Calculated properties

At the HSE06 on r2SCAN geometries level, the recoil ejection of HfCl4 from the surface of initially bare amorphous HfO₂, then with 7.5 HCl per nm² added (outward kick normal to the surface on all of HfCl₄ including shared ligands, 2 Hf-Cl and 2 Cl-Hf bonds to the surface, Hf 2.09 Å below the highest atom, A = 1.19 nm², T = 0 K) (remark: not checked against measurements; a learned potential made the glass) shows a neutral HfCl₄ removal energy at frozen geometry of 4.24 eV.

According to r2SCAN+rVV10, the reaction Si-O + H2S → Si-SH + H-O of one molecule with one Si-O bond in BPSG with an atomic ratio B:P:Si = 3:2:14 (modeled as Si₂₈B₆P₄O₇₅) (for a single site chosen for its low-energy transition state, bond length 1.66 Å, the Si under attack bound to 4 O and the departing O to 1 P and 1 Si at 123° to that bond) (remark: barely checked against measurements; the glass is a bond-switching model; other bonds change too; probably about 0.2 eV too low, to judge by coupled cluster on molecules; includes a lasting rearrangement of the glass) has a barrier height ΔE‡ relative to the infinitely separated molecule and glass of 0.98 eV.

At the hybrid DFT (HSE06) level, the Pt–Ge complex (PtSi–GeSi) in diamond cubic elemental silicon (net magnetization 0 μB (q = +2), 1 μB (q = +1)) (remark: the pair isn't bound at some charges; such barriers missed their lab check, and real ones can be far lower) shows a nonradiative electron capture barrier in the Marcus approximation, charge state +2 before capture of 1.54 eV, a classical barrier to hole trapping by the defect in charge state +1, from configuration-coordinate curves of 0.01 eV and a hole capture barrier from Marcus theory (initial charge state +1) of 0.01 eV.

At the PBE0-D3(BJ)//ωB97X-D3(BJ) level, the formation of RhCl₅ from RhCl₃ and Cl₂ by gas-phase oxidative addition (remark: the same calculation in ωB97M-V missed its lab check on activation energies; a ground state's spin is unsure; part of the path wasn't followed, so the barrier may be higher) shows a Δ‡H at 298 K (triplet PES, referenced to separated reactants) of 4.6 kJ mol⁻¹.

According to HSE06 on r2SCAN geometries, bulk BAs (F-43m) in which Zn substitutes for 6.25% of the B (N_Zn = 2.3×10²¹ cm⁻³) (neutral dopants arranged periodically, fixed undoped r2SCAN cell, without spin-orbit interaction) (remark: not checked against measurements; the mass is rough, as the band is strongly mixed) has a zone-folding-corrected Fermi velocity ratio v_F(doped)/v_F(undoped band) of 0.99.

According to HSE06 ΔSCF, an Al atom (bonded to 4 O at 1.72 to 1.95 Å; 3.6 Å from the defect's centre; 3.0 Å into the amorphous Al2O3 from the interface) at a Si dangling bond (backed by two Si and one O) (charge +1; 0.1 Å into the Si from the interface) in a stack of Al₂O₃/Si(001) interface (remark: atoms' shifts narrowly missed their lab check; one small model of the interface; the frozen core made Al's shifts 12% off in test molecules) has a core-level shift (CLS) of Al 2p from its mean binding energy inside the pristine (defect-free) amorphous Al₂O₃ of 0.90 eV.

At the transition-state theory on r2SCAN+rVV10 level, the reaction Co(C5H5)(CO)* → Co(C5H5)* + CO* (further dissociation; following CoCp(CO)2 → Co(C5H5)(CO)* + CO*; the grafted Co is bonded to four W of the surface) on clean W(110) (cell cross-section 1.13 nm² parallel to the surface) (remark: not checked against measurements) shows a common logarithm of the reaction rate constant over the barrier (s⁻¹) at T = 100 °C of 7.3, a common logarithm of the reaction rate constant over the barrier (s⁻¹) at T = 200 °C of 8.5, a common logarithm of the reaction rate constant over the barrier (s⁻¹) at T = 300 °C of 9.4 and a common logarithm of the reaction rate constant over the barrier (s⁻¹) at T = 400 °C of 10.0.

At the B2GP-PLYP-D3(BJ)//ωB97X-D3(BJ) level, gaseous Ge(dmae)2 (name: bis(2-dimethylaminoethoxo)germanium) (remark: not checked against measurements; the ion is at best metastable) shows an EA_ad (rearranged anion structure) of -0.71 eV and a VDE (rearranged anion) of 0.67 eV.

At the r2SCAN+rVV10 level, a Si atom (in H5O3Si2; bonded to H, O and Si, and to O of the surface) of the adsorbed product of the step O-SiH2(SiH3)* + O3 → O-SiH(SiH3)(OOOH)* (earlier: Si3H8 binds at O-H and loses SiH3 as SiH4) on α-cristobalite SiO₂(101) with 4.9 Q³ silanols/nm² (coverage 0.61 × 10¹⁴ cm⁻²) (remark: the product may have lower forms) shows a d(Si–H) of 1.48 angstrom, a d(Si–O) of 1.68 angstrom, a silicon–silicon bond length of 2.35 angstrom, a silicon–oxygen bond distance to the surface of 1.63 angstrom and a height above the topmost non-hydrogen atom of the adsorbate-free surface of 1.6 angstrom.

According to r2SCAN+rVV10 + harmonic transition-state theory on rescaled r2SCAN geometries and vibrations, interstitial N diffusion in cubic metallic silver (Ag) (Fm3̄m) (exposed to N₂ at 1 bar, extrapolated from infinite dilution, ignoring compound formation) (remark: the same calculation in r2SCAN missed its lab check on diffusivities) has a log10 P (permeability in atoms/m/s, T = 100 °C) of -31.8, a log10 P (permeability in atoms/m/s, T = 400 °C) of -9.4 and a log10 P (permeability in atoms/m/s, T = 800 °C) of 1.0.

At the PW6B95-D3(BJ) on a saddle from the learned potential OrbMol-v2 level, gas-phase ligand exchange between Mo(CH₂CHCH₂)₄ and Zn(C₂H₅)₂ to form Mo(CH₂CHCH₂)₃(C₂H₅) and Zn(CH₂CHCH₂)(C₂H₅) (remark: not checked against measurements; DFT didn't confirm this saddle) shows an electronic energy of the singlet transition state relative to the separated reactants of 98.4 kJ mol⁻¹.

According to rev-vdW-DF2, Mo(CH2CHCH2)Cp(CO)2 adsorbed on Mo(110) precovered with 9.1 O per nm² (1.75 nm² cell) (remark: this method missed its lab check on clean surfaces; it may split as it lands) has an E_ads − E_ads(clean surface), positive if weaker of 1.78 eV.